Formula	Space group	Case	Theory	Remark	Isotropic component of the ¹⁷⁷Hf hyperfine tensor [MHz]	Axial part (A∥ − A_iso)/2 of the ¹⁷⁷Hf hyperfine tensor [MHz]
HfO2	Pca21	N on O's site next to N on O's site, charge +3, spin 1/2, on the O site with 3 Hf at a mean 2.10 Å and the O site with 4 Hf at a mean 2.18 Å, about C1 symmetry, nucleus: Hf with 5 O at 1.96 to 2.16 Å and 2 N at 2.24 to 2.40 Å, 2.4 Å from the atom with the most spin	r²SCAN on HSE06 geometries	the electron may be partly the host's own; the isotropic part lacks core polarization	-18.4	6.69